Relaxed structures from a DFT study of these cases:
- (1-ethyl-1,4-cyclohexadiene)(ethylbenzene)ruthenium adsorbed on amorphous InGaZnO4 with 6.9 OH per nm²
- the reaction O-H* + Ru(PhEt)(Et-chd) → O-Ru(PhEt)(Et-chd·H)* (Ru(PhEt)(Et-chd) = (1-ethyl-1,4-cyclohexadiene)(ethylbenzene)ruthenium) on amorphous InGaZnO4 with 6.9 OH per nm²
- the reaction O-H* + Ru(PhEt)(Et-chd) → O-Ru(Et-chd)(PhEt·H)* (Ru(PhEt)(Et-chd) = (1-ethyl-1,4-cyclohexadiene)(ethylbenzene)ruthenium) on amorphous InGaZnO4 with 6.9 OH per nm²
- the reaction Ru(PhEt)(Et-chd) → Ru(PhEt)* + Et-chd (Ru(PhEt)(Et-chd) = (1-ethyl-1,4-cyclohexadiene)(ethylbenzene)ruthenium) on amorphous InGaZnO4 with 6.9 OH per nm²

They can include metastable forms and reference structures, such as a clean host or a free molecule. Learned potentials proposed many of the starting structures, and made any amorphous part.

A slab (C16Ga12H36In12O55RuZn12), relaxed in r2SCAN+rVV10 with the first 49 atoms held:
144
Lattice="10.829 0 0 0.3179 10.7511 0 0 0 35" pbc="T T F"
H 6.159 1.301 6.038
H 9.985 6.903 6
O 6.706 1.677 6.732
H 1.832 8.44 6.737
O 10.09 6.826 6.95
O 8.868 9.608 7.05
H 6.772 5.285 7.134
O 2.513 8.651 7.381
H 3.297 10.146 7.561
Zn 3.717 7.121 7.902
Zn 6.086 3.032 8.03
O 6.423 4.947 7.963
O 2.601 5.678 8.016
In 7.698 0.346 8.124
Zn 0.766 6.134 8.088
Ga 9.493 8.29 8.071
O 3.888 10.652 8.162
O 5.386 7.717 8.442
O 4.489 2.702 9.114
O 0.259 7.92 9.051
O 1.716 3.176 9.243
Zn 1.709 9.127 9.236
Ga 4.83 9.322 9.173
O 7.258 2.042 9.269
In 2.622 1.39 9.402
H 9.552 5.044 9.396
O 10.501 5.272 9.447
O 8.415 7.617 9.45
O 6.345 10.305 9.376
In 3.377 4.463 9.578
In 6.727 6.307 9.645
O 9.246 10.39 9.787
O 0.994 0.127 9.881
O 3.435 8.628 10.243
In 5.629 1.426 10.6
O 8.09 4.944 10.619
O 4.987 5.459 10.582
Ga 10.218 0.599 10.681
O 9.913 2.411 10.734
Zn 8.079 2.971 10.749
In 10.23 7.105 10.838
In 7.68 9.351 10.783
In 0.573 3.853 10.89
O 3.678 0.929 11.12
O 2.184 5.177 11.183
Zn 4.381 7.154 11.381
O 6.286 7.765 11.385
O 6.467 2.804 11.964
Zn 2.419 8.978 11.968
O 0.568 8.502 11.88
O 6.586 0.076 11.975
O 1.534 2.35 12.118
O 10.403 5.544 12.215
Zn 5.677 4.577 12.28
Ga 8.68 4.987 12.432
O 8.77 8.322 12.434
O 9.96 0.343 12.52
Ga 2.888 1.194 12.863
O 3.289 7.319 12.899
Ga 7.124 7.548 13.09
Ga 10.282 9.338 13.076
O 8.908 3.3 13.167
O 7.177 5.717 13.206
In 2.293 5.434 13.274
O 3.035 10.113 13.331
In 10.752 2.174 13.454
In 6.511 1.245 13.606
O 4.246 4.608 13.631
O 4.435 1.66 13.893
Zn 4.085 8.607 14.148
O 5.986 8.493 14.17
O 1.63 1.346 14.471
O 0.958 4.053 14.513
Ga 4.728 3.273 14.754
O 1.325 6.571 14.842
O 10.807 9.633 14.821
O 6.589 2.947 15.004
Ga 8.392 3.356 14.963
O 7.354 0.036 15.12
Zn 1.891 10.306 15.194
H 1.854 7.26 15.295
O 9.686 2.084 15.406
O 8.365 7.905 15.394
O 9.092 4.947 15.482
Ga 7 9.142 15.573
Zn 9.183 0.292 15.728
Ga 0.167 5.333 15.726
O 2.907 8.694 15.739
In 1.577 2.597 16.095
Zn 10.274 8.406 16.202
O 3.631 3.297 16.268
Ga 8.466 6.385 16.467
H 3.399 8.745 16.567
O 10.286 6.675 16.92
O 1.498 0.705 17.042
H 4.507 0.908 17.005
H 4.046 3.133 17.142
O 6.033 8.852 17.087
H 6.566 2.301 17.158
O 0.664 4.154 17.17
O 9.946 10.014 17.329
H 0.711 0.49 17.561
O 7.087 6.098 17.563
H 6.577 6.924 17.61
H 6.046 9.581 17.715
C 5.021 1.022 17.954
C 6.196 1.793 18.043
H 9.349 1.872 18.033
H 1.026 4.557 17.964
H 9.312 9.96 18.048
H 3.165 5.016 18.052
H 7.875 3.764 18.764
H 2.008 2.919 18.937
H 5.482 5.152 18.922
C 4.495 0.39 19.118
C 9.342 2.204 19.074
C 3.243 4.837 19.126
H 3.881 10.593 19.051
H 10.184 2.886 19.197
C 6.838 1.984 19.299
C 8.025 2.899 19.417
C 2.774 3.443 19.505
C 4.699 4.702 19.523
Ru 4.723 2.522 19.623
H 2.709 5.656 19.642
H 9.51 1.332 19.713
C 5.226 0.441 20.337
C 6.384 1.229 20.425
H 8.07 3.286 20.44
H 1.871 1.225 20.694
C 3.017 3.018 20.84
C 4.942 4.29 20.85
H 5.171 10.672 21.211
H 5.922 4.423 21.295
H 6.907 1.325 21.371
C 2.186 1.935 21.467
H 0.331 3.066 21.475
C 3.737 4.02 21.725
H 3.148 4.915 21.988
H 2.788 1.373 22.19
C 0.956 2.509 22.176
H 0.349 1.718 22.619
H 4.04 3.539 22.659
H 1.25 3.193 22.975

A slab (C16Ga12H36In12O55RuZn12), relaxed in r2SCAN+rVV10 with the first 49 atoms held:
144
Lattice="10.829 0 0 0.3179 10.7511 0 0 0 35" pbc="T T F"
H 6.159 1.301 6.038
H 9.985 6.903 6
O 6.706 1.677 6.732
H 1.832 8.44 6.737
O 10.09 6.826 6.95
O 8.868 9.608 7.05
H 6.772 5.285 7.134
O 2.513 8.651 7.381
H 3.297 10.146 7.561
Zn 3.717 7.121 7.902
Zn 6.086 3.032 8.03
O 6.423 4.947 7.963
O 2.601 5.678 8.016
In 7.698 0.346 8.124
Zn 0.766 6.134 8.088
Ga 9.493 8.29 8.071
O 3.888 10.652 8.162
O 5.386 7.717 8.442
O 4.489 2.702 9.114
O 0.259 7.92 9.051
O 1.716 3.176 9.243
Zn 1.709 9.127 9.236
Ga 4.83 9.322 9.173
O 7.258 2.042 9.269
In 2.622 1.39 9.402
H 9.552 5.044 9.396
O 10.501 5.272 9.447
O 8.415 7.617 9.45
O 6.345 10.305 9.376
In 3.377 4.463 9.578
In 6.727 6.307 9.645
O 9.246 10.39 9.787
O 0.994 0.127 9.881
O 3.435 8.628 10.243
In 5.629 1.426 10.6
O 8.09 4.944 10.619
O 4.987 5.459 10.582
Ga 10.218 0.599 10.681
O 9.913 2.411 10.734
Zn 8.079 2.971 10.749
In 10.23 7.105 10.838
In 7.68 9.351 10.783
In 0.573 3.853 10.89
O 3.678 0.929 11.12
O 2.184 5.177 11.183
Zn 4.381 7.154 11.381
O 6.286 7.765 11.385
O 6.467 2.804 11.964
Zn 2.419 8.978 11.968
O 0.569 8.506 11.872
O 6.584 0.074 11.976
O 1.535 2.354 12.111
O 10.399 5.538 12.214
Zn 5.683 4.58 12.274
Ga 8.678 4.979 12.437
O 8.771 8.322 12.427
O 9.951 0.345 12.518
Ga 2.889 1.191 12.86
O 3.294 7.319 12.902
Ga 7.128 7.549 13.094
Ga 10.281 9.337 13.068
O 8.899 3.295 13.192
O 7.184 5.719 13.214
In 2.294 5.431 13.279
O 3.053 10.106 13.328
In 10.747 2.178 13.439
In 6.528 1.255 13.601
O 4.251 4.606 13.608
O 4.445 1.649 13.874
Zn 4.103 8.606 14.145
O 6.005 8.485 14.209
O 1.619 1.335 14.446
O 0.948 4.059 14.518
Ga 4.709 3.261 14.731
O 1.327 6.577 14.849
O 10.828 9.621 14.802
O 6.579 2.939 15.023
Ga 8.388 3.341 14.994
O 7.41 0.047 15.098
Zn 1.909 10.295 15.179
H 1.88 7.249 15.303
O 9.72 2.093 15.435
O 8.408 7.904 15.366
O 9.107 4.911 15.55
Ga 7.059 9.157 15.573
Zn 9.235 0.287 15.729
O 2.92 8.679 15.735
Ga 0.202 5.327 15.761
In 1.485 2.559 16.089
O 3.522 3.336 16.169
Zn 10.332 8.385 16.186
Ga 8.481 6.395 16.454
H 3.379 8.735 16.581
H 5.707 1.173 16.909
O 10.293 6.667 16.937
O 1.457 0.667 17.015
H 3.945 3.277 17.038
O 0.86 4.22 17.209
O 6.18 8.99 17.158
O 10.057 10.004 17.306
H 0.663 0.396 17.5
O 7.081 6.134 17.529
H 6.605 6.976 17.611
H 6.284 3.484 17.677
C 5.267 1.555 17.825
H 4.359 5.66 17.846
H 6.395 9.683 17.794
H 0.308 4.197 17.997
H 9.497 9.963 18.085
C 5.598 2.878 18.26
H 4.466 10.512 18.291
C 4.405 0.765 18.602
H 8.563 1.195 18.57
H 8.422 3.665 18.904
C 4.182 5.784 18.917
H 3.141 5.521 19.121
H 4.325 6.841 19.154
C 4.968 3.463 19.41
H 6.171 5.217 19.481
H 8.304 9.649 19.487
C 8.171 1.065 19.577
H 10.682 2.919 19.749
C 5.152 4.916 19.726
C 3.907 1.286 19.827
Ru 6.111 1.541 19.892
H 10.465 4.681 19.949
C 8.608 3.539 19.977
C 4.131 2.641 20.184
C 8.448 10.445 20.227
C 10.104 3.696 20.262
C 8.09 2.202 20.429
H 3.3 0.657 20.465
H 8.061 4.342 20.48
H 4.993 5.073 20.797
H 9.338 10.182 20.824
C 7.166 10.606 21.019
H 3.685 3.04 21.089
H 6.496 9.762 21.144
H 10.317 3.6 21.329
C 6.764 0.979 21.873
C 7.96 1.905 21.913
H 8.862 1.473 22.382
H 7.716 2.823 22.454
H 6.02 1.014 22.662

A slab (C16Ga12H36In12O55RuZn12), relaxed in r2SCAN+rVV10 with the first 49 atoms held:
144
Lattice="10.829 0 0 0.3179 10.7511 0 0 0 35" pbc="T T F"
H 6.159 1.301 6.038
H 9.985 6.903 6
O 6.706 1.677 6.732
H 1.832 8.44 6.737
O 10.09 6.826 6.95
O 8.868 9.608 7.05
H 6.772 5.285 7.134
O 2.513 8.651 7.381
H 3.297 10.146 7.561
Zn 3.717 7.121 7.902
Zn 6.086 3.032 8.03
O 6.423 4.947 7.963
O 2.601 5.678 8.016
In 7.698 0.346 8.124
Zn 0.766 6.134 8.088
Ga 9.493 8.29 8.071
O 3.888 10.652 8.162
O 5.386 7.717 8.442
O 4.489 2.702 9.114
O 0.259 7.92 9.051
O 1.716 3.176 9.243
Zn 1.709 9.127 9.236
Ga 4.83 9.322 9.173
O 7.258 2.042 9.269
In 2.622 1.39 9.402
H 9.552 5.044 9.396
O 10.501 5.272 9.447
O 8.415 7.617 9.45
O 6.345 10.305 9.376
In 3.377 4.463 9.578
In 6.727 6.307 9.645
O 9.246 10.39 9.787
O 0.994 0.127 9.881
O 3.435 8.628 10.243
In 5.629 1.426 10.6
O 8.09 4.944 10.619
O 4.987 5.459 10.582
Ga 10.218 0.599 10.681
O 9.913 2.411 10.734
Zn 8.079 2.971 10.749
In 10.23 7.105 10.838
In 7.68 9.351 10.783
In 0.573 3.853 10.89
O 3.678 0.929 11.12
O 2.184 5.177 11.183
Zn 4.381 7.154 11.381
O 6.286 7.765 11.385
O 6.467 2.804 11.964
Zn 2.419 8.978 11.968
O 0.558 8.509 11.886
O 6.586 0.075 11.97
O 1.543 2.36 12.114
O 10.398 5.541 12.21
Zn 5.671 4.571 12.293
Ga 8.681 4.976 12.437
O 9.964 0.347 12.525
O 8.759 8.314 12.48
Ga 2.899 1.191 12.865
O 3.305 7.317 12.904
Ga 7.098 7.528 13.06
Ga 10.278 9.345 13.094
O 8.903 3.304 13.207
O 7.18 5.708 13.21
In 2.318 5.418 13.283
O 3.061 10.106 13.316
In 10.757 2.19 13.449
In 6.571 1.271 13.594
O 4.269 4.598 13.669
O 4.469 1.643 13.866
Zn 4.114 8.618 14.144
O 6.026 8.417 14.223
O 1.628 1.325 14.447
O 0.953 4.056 14.509
Ga 4.742 3.225 14.765
O 10.796 9.599 14.846
O 1.395 6.548 14.874
O 7.473 0.008 15.016
O 6.614 2.942 15.028
Ga 8.415 3.392 15.022
Zn 1.899 10.284 15.19
H 1.901 7.253 15.325
O 9.741 2.13 15.441
O 9.112 5.003 15.527
Ga 6.946 9.234 15.609
Zn 9.24 0.326 15.737
Ga 0.215 5.339 15.755
O 2.964 8.717 15.753
O 8.265 8.005 15.927
In 1.518 2.549 16.093
O 3.634 3.107 16.269
Zn 10.241 8.466 16.32
H 3.557 8.952 16.483
Ga 8.546 6.348 16.693
O 5.641 9.515 16.847
O 1.466 0.659 17.011
H 3.793 3.778 16.952
O 10.385 6.696 16.963
H 4.119 6.796 17.062
H 5.599 10.433 17.134
O 0.741 4.148 17.195
O 10.051 10.135 17.392
H 0.683 0.417 17.528
H 1.186 4.558 17.948
O 7.385 5.708 17.89
C 3.685 6.243 17.888
H 5.345 4.817 18.033
H 1.95 7.518 17.986
H 9.41 10.095 18.107
H 6.851 6.382 18.325
C 4.382 5.118 18.432
C 2.442 6.658 18.421
H 3.839 9.46 18.464
H 3.418 1.106 19.049
H 6.007 8.345 19.046
H 0.282 8.345 19.181
H 4.993 0.438 19.528
C 3.797 4.428 19.52
H 10.596 5.919 19.535
C 3.691 9.741 19.508
C 1.887 6.028 19.566
C 3.917 0.404 19.722
H 2.612 9.74 19.688
H 4.31 3.584 19.964
Ru 4.011 6.615 20.046
C 5.578 8.102 20.017
C 2.595 4.897 20.095
C 0.545 6.408 20.135
C 0.265 7.902 20.179
C 4.362 8.729 20.394
H 10.105 8.089 20.605
H 3.758 0.74 20.75
H 7.213 6.861 20.689
H 1.008 8.416 20.791
H 2.2 4.399 20.974
H 0.475 5.99 21.143
C 6.412 7.469 21.114
C 5.347 6.583 21.73
H 6.873 8.187 21.815
C 4.045 8.707 21.878
H 3.026 9.063 22.049
H 5.61 5.607 22.121
C 4.14 7.217 22.115
H 4.719 9.319 22.503
H 3.456 6.729 22.802

A slab (C16Ga12H36In12O55RuZn12), relaxed in r2SCAN+rVV10 with the first 49 atoms held:
144
Lattice="10.829 0 0 0.3179 10.7511 0 0 0 35" pbc="T T F"
H 6.159 1.301 6.038
H 9.985 6.903 6
O 6.706 1.677 6.732
H 1.832 8.44 6.737
O 10.09 6.826 6.95
O 8.868 9.608 7.05
H 6.772 5.285 7.134
O 2.513 8.651 7.381
H 3.297 10.146 7.561
Zn 3.717 7.121 7.902
Zn 6.086 3.032 8.03
O 6.423 4.947 7.963
O 2.601 5.678 8.016
In 7.698 0.346 8.124
Zn 0.766 6.134 8.088
Ga 9.493 8.29 8.071
O 3.888 10.652 8.162
O 5.386 7.717 8.442
O 4.489 2.702 9.114
O 0.259 7.92 9.051
O 1.716 3.176 9.243
Zn 1.709 9.127 9.236
Ga 4.83 9.322 9.173
O 7.258 2.042 9.269
In 2.622 1.39 9.402
H 9.552 5.044 9.396
O 10.501 5.272 9.447
O 8.415 7.617 9.45
O 6.345 10.305 9.376
In 3.377 4.463 9.578
In 6.727 6.307 9.645
O 9.246 10.39 9.787
O 0.994 0.127 9.881
O 3.435 8.628 10.243
In 5.629 1.426 10.6
O 8.09 4.944 10.619
O 4.987 5.459 10.582
Ga 10.218 0.599 10.681
O 9.913 2.411 10.734
Zn 8.079 2.971 10.749
In 10.23 7.105 10.838
In 7.68 9.351 10.783
In 0.573 3.853 10.89
O 3.678 0.929 11.12
O 2.184 5.177 11.183
Zn 4.381 7.154 11.381
O 6.286 7.765 11.385
O 6.467 2.804 11.964
Zn 2.419 8.978 11.968
O 0.564 8.514 11.873
O 6.572 0.067 11.969
O 1.543 2.374 12.124
O 10.395 5.542 12.213
Zn 5.658 4.56 12.289
Ga 8.674 4.977 12.432
O 8.767 8.318 12.436
O 9.948 0.353 12.52
Ga 2.901 1.204 12.87
O 3.3 7.317 12.906
Ga 7.124 7.53 13.082
Ga 10.272 9.344 13.068
O 8.927 3.334 13.249
O 7.179 5.703 13.223
In 2.311 5.415 13.284
O 3.058 10.11 13.321
In 10.751 2.184 13.445
In 6.526 1.241 13.595
O 4.252 4.58 13.65
O 4.446 1.656 13.891
Zn 4.11 8.621 14.134
O 6.009 8.458 14.199
O 1.617 1.329 14.446
O 0.905 4.056 14.546
Ga 4.731 3.247 14.806
O 10.825 9.62 14.804
O 1.375 6.549 14.862
O 6.621 2.864 14.987
Ga 8.412 3.346 15.047
O 7.776 10.749 15.031
Zn 1.907 10.286 15.164
H 1.908 7.24 15.307
O 8.391 7.851 15.429
O 9.754 2.095 15.469
Ga 7.075 9.143 15.544
H 6.35 5.135 15.646
Zn 9.235 0.293 15.734
O 2.942 8.698 15.741
O 9.055 4.885 15.791
Ga 0.218 5.334 15.796
In 1.447 2.527 16.103
O 3.541 3.123 16.249
Zn 10.333 8.4 16.19
H 4.559 6.728 16.285
C 5.923 5.123 16.645
H 3.401 8.817 16.58
Ga 8.531 6.448 16.652
H 3.655 3.865 16.86
O 1.407 0.633 17.017
C 4.946 6.003 16.994
O 10.39 6.69 16.952
O 6.151 9.1 17.119
O 0.961 4.243 17.226
O 9.964 9.995 17.335
H 0.628 0.361 17.523
H 7.241 3.567 17.504
H 6.059 9.967 17.525
H 5.337 1.287 17.573
C 6.404 4.229 17.711
H 7.031 7.73 17.903
H 9.305 9.867 18.023
H 0.474 4.286 18.053
O 7.631 6.991 18.142
C 4.467 5.974 18.355
H 3.86 1.506 18.497
C 4.933 1.339 18.589
C 5.501 3.791 18.73
H 3.735 6.713 18.663
H 5.077 0.378 19.093
C 4.507 4.73 19.086
C 5.628 2.448 19.382
H 6.691 2.205 19.473
Ru 6.423 5.647 19.471
H 3.785 4.503 19.863
H 9.154 5.202 20.006
H 5.224 2.49 20.398
H 8.77 7.624 20.455
C 8.281 5.532 20.562
H 6.35 8.186 20.65
C 6.713 7.201 20.937
H 7.538 3.538 20.97
C 7.37 4.601 21.102
C 8.2 6.948 21.093
H 4.05 7.394 21.07
C 5.811 6.264 21.483
H 3.734 5.779 21.697
C 4.394 6.648 21.793
H 8.572 7.065 22.125
C 6.439 5.079 22.192
H 5.677 4.326 22.413
H 6.94 5.332 23.142
C 4.271 7.206 23.214
H 4.904 8.087 23.338
H 3.241 7.489 23.438
H 4.583 6.465 23.953

A slab (C16Ga12H36In12O55RuZn12), relaxed in r2SCAN+rVV10 with the first 49 atoms held:
144
Lattice="10.829 0 0 0.3179 10.7511 0 0 0 35" pbc="T T F"
H 6.159 1.301 6.038
H 9.985 6.903 6
O 6.706 1.677 6.732
H 1.832 8.44 6.737
O 10.09 6.826 6.95
O 8.868 9.608 7.05
H 6.772 5.285 7.134
O 2.513 8.651 7.381
H 3.297 10.146 7.561
Zn 3.717 7.121 7.902
Zn 6.086 3.032 8.03
O 6.423 4.947 7.963
O 2.601 5.678 8.016
In 7.698 0.346 8.124
Zn 0.766 6.134 8.088
Ga 9.493 8.29 8.071
O 3.888 10.652 8.162
O 5.386 7.717 8.442
O 4.489 2.702 9.114
O 0.259 7.92 9.051
O 1.716 3.176 9.243
Zn 1.709 9.127 9.236
Ga 4.83 9.322 9.173
O 7.258 2.042 9.269
In 2.622 1.39 9.402
H 9.552 5.044 9.396
O 10.501 5.272 9.447
O 8.415 7.617 9.45
O 6.345 10.305 9.376
In 3.377 4.463 9.578
In 6.727 6.307 9.645
O 9.246 10.39 9.787
O 0.994 0.127 9.881
O 3.435 8.628 10.243
In 5.629 1.426 10.6
O 8.09 4.944 10.619
O 4.987 5.459 10.582
Ga 10.218 0.599 10.681
O 9.913 2.411 10.734
Zn 8.079 2.971 10.749
In 10.23 7.105 10.838
In 7.68 9.351 10.783
In 0.573 3.853 10.89
O 3.678 0.929 11.12
O 2.184 5.177 11.183
Zn 4.381 7.154 11.381
O 6.286 7.765 11.385
O 6.467 2.804 11.964
Zn 2.419 8.978 11.968
O 0.566 8.508 11.879
O 6.59 0.077 11.971
O 1.54 2.367 12.12
O 10.395 5.536 12.215
Zn 5.667 4.574 12.295
Ga 8.674 4.974 12.433
O 8.77 8.319 12.438
O 9.947 0.353 12.521
Ga 2.893 1.186 12.858
O 3.303 7.313 12.906
Ga 7.124 7.535 13.077
Ga 10.275 9.344 13.071
O 8.902 3.319 13.248
O 7.183 5.709 13.223
In 2.307 5.418 13.282
O 3.063 10.097 13.329
In 10.746 2.186 13.442
In 6.558 1.271 13.589
O 4.254 4.586 13.662
O 4.464 1.629 13.844
Zn 4.12 8.598 14.146
O 6.025 8.467 14.207
O 1.617 1.325 14.439
O 0.92 4.052 14.541
Ga 4.701 3.205 14.757
O 10.837 9.636 14.803
O 1.379 6.545 14.869
O 7.461 0.043 15.044
O 6.585 2.93 15.04
Ga 8.393 3.361 15.05
Zn 1.926 10.28 15.164
H 1.918 7.237 15.31
O 8.431 7.912 15.447
O 9.748 2.113 15.47
Ga 7.088 9.176 15.54
Zn 9.256 0.302 15.728
O 9.078 4.899 15.743
O 2.937 8.67 15.736
Ga 0.228 5.326 15.791
In 1.429 2.514 16.102
O 3.537 3.046 16.203
Zn 10.36 8.423 16.199
Ga 8.556 6.452 16.597
H 3.383 8.737 16.587
H 4.779 6.317 16.884
O 10.393 6.703 16.946
O 1.404 0.617 17.01
H 3.86 3.472 17.014
O 6.178 9.101 17.122
H 5.904 4.119 17.186
O 0.906 4.206 17.241
O 9.981 10.02 17.346
H 0.627 0.336 17.514
H 3.323 5.502 17.471
H 6.036 9.959 17.533
C 4.376 5.732 17.713
H 6.793 7.477 17.721
H 4.401 1.301 17.771
O 7.19 6.584 17.765
H 0.329 4.164 18.009
C 5.264 4.517 17.971
H 9.302 9.907 18.016
H 6.483 2.232 18.754
C 4.528 1.301 18.855
C 4.553 6.459 19.029
H 4.558 7.545 19.065
H 4.835 0.3 19.173
C 5.052 3.764 19.157
H 10.209 5.568 19.214
H 3.544 1.481 19.293
C 5.547 2.351 19.312
H 8.684 3.52 19.367
H 2.907 4.125 19.599
Ru 6.377 5.445 19.551
C 9.274 5.598 19.761
C 8.409 4.438 19.879
C 3.915 4.255 20.035
C 4.34 5.697 20.2
H 9.415 7.673 20.248
C 8.844 6.754 20.325
H 5.779 2.169 20.366
H 3.927 3.732 20.995
C 7.553 4.332 21.018
C 7.564 6.734 21.006
H 4.179 6.196 21.149
H 7.226 3.37 21.396
H 7.165 7.666 21.396
C 7.111 5.524 21.625
H 5.626 4.654 22.889
C 6.287 5.527 22.877
H 5.647 6.414 22.886
H 7.811 4.641 24.145
C 7.176 5.528 24.121
H 7.829 6.403 24.126
H 6.577 5.543 25.033

A slab (C8Ga12H24In12O55RuZn12), relaxed in r2SCAN+rVV10 with the first 49 atoms held:
124
Lattice="10.829 0 0 0.3179 10.7511 0 0 0 35" pbc="T T F"
H 6.159 1.301 6.038
H 9.985 6.903 6
O 6.706 1.677 6.732
H 1.832 8.44 6.737
O 10.09 6.826 6.95
O 8.868 9.608 7.05
H 6.772 5.285 7.134
O 2.513 8.651 7.381
H 3.297 10.146 7.561
Zn 3.717 7.121 7.902
Zn 6.086 3.032 8.03
O 6.423 4.947 7.963
O 2.601 5.678 8.016
In 7.698 0.346 8.124
Zn 0.766 6.134 8.088
Ga 9.493 8.29 8.071
O 3.888 10.652 8.162
O 5.386 7.717 8.442
O 4.489 2.702 9.114
O 0.259 7.92 9.051
O 1.716 3.176 9.243
Zn 1.709 9.127 9.236
Ga 4.83 9.322 9.173
O 7.258 2.042 9.269
In 2.622 1.39 9.402
H 9.552 5.044 9.396
O 10.501 5.272 9.447
O 8.415 7.617 9.45
O 6.345 10.305 9.376
In 3.377 4.463 9.578
In 6.727 6.307 9.645
O 9.246 10.39 9.787
O 0.994 0.127 9.881
O 3.435 8.628 10.243
In 5.629 1.426 10.6
O 8.09 4.944 10.619
O 4.987 5.459 10.582
Ga 10.218 0.599 10.681
O 9.913 2.411 10.734
Zn 8.079 2.971 10.749
In 10.23 7.105 10.838
In 7.68 9.351 10.783
In 0.573 3.853 10.89
O 3.678 0.929 11.12
O 2.184 5.177 11.183
Zn 4.381 7.154 11.381
O 6.286 7.765 11.385
O 6.467 2.804 11.964
Zn 2.419 8.978 11.968
O 0.559 8.503 11.889
O 6.592 0.08 11.964
O 1.545 2.359 12.119
O 10.403 5.539 12.211
Zn 5.672 4.577 12.282
Ga 8.682 4.982 12.436
O 9.981 0.342 12.531
O 8.758 8.315 12.478
Ga 2.9 1.188 12.863
O 3.301 7.322 12.907
Ga 7.097 7.531 13.071
Ga 10.281 9.336 13.102
O 8.911 3.29 13.176
O 7.174 5.707 13.201
In 2.294 5.441 13.286
O 3.035 10.112 13.324
In 10.771 2.183 13.456
In 6.578 1.281 13.583
O 4.248 4.597 13.634
O 4.48 1.637 13.852
O 6.005 8.45 14.199
Zn 4.094 8.624 14.155
O 1.651 1.35 14.47
O 0.977 4.087 14.533
Ga 4.716 3.233 14.731
O 1.322 6.609 14.852
O 10.791 9.588 14.861
O 7.477 0.025 14.995
O 6.614 2.978 15.035
Ga 8.435 3.398 14.981
Zn 1.88 10.304 15.202
H 1.843 7.287 15.324
O 9.74 2.131 15.439
O 9.106 5.012 15.477
Ga 6.961 9.234 15.579
Zn 9.249 0.317 15.713
Ga 0.171 5.386 15.75
O 8.246 7.962 15.828
O 2.955 8.741 15.769
In 1.547 2.6 16.102
O 3.656 3.138 16.259
Zn 10.17 8.42 16.31
H 3.527 8.965 16.515
H 6.324 3.893 16.719
Ga 8.395 6.285 16.74
O 5.723 9.632 16.87
H 5.593 10.585 16.91
O 1.43 0.712 17.034
H 4.128 3.56 17.003
O 10.279 6.662 17.002
O 0.884 4.266 17.203
O 9.991 10.117 17.384
H 0.628 0.47 17.52
O 5.849 4.224 17.497
H 0.27 4.217 17.941
H 9.319 10.116 18.07
H 4.956 8.065 18.3
Ru 6.636 5.748 18.406
H 3.21 6.21 18.393
H 7.293 8.614 18.665
C 5.513 7.444 18.992
C 6.88 7.771 19.202
C 3.394 6.155 19.472
H 3.323 3.99 19.58
C 4.861 6.377 19.704
H 1.768 4.791 19.79
C 7.688 6.892 19.943
H 2.856 7.012 19.897
C 2.83 4.858 20.024
H 8.76 7.03 19.994
C 5.666 5.528 20.463
C 7.088 5.716 20.475
H 5.25 4.637 20.915
H 7.716 4.973 20.951
H 2.94 4.796 21.109
